DFT results

With rev-vdW-DF2, we obtain for O2 substituting for S in freestanding monolayer 2H-MoS2 (remark: a lower bound, as the guest's own compounds aren't counted; not checked against measurements) a neutral-state formation energy, Mo-rich, relative to O2 gas for O of -3.25 eV and a neutral-state formation energy, S-rich, relative to O2 gas for O of -1.92 eV.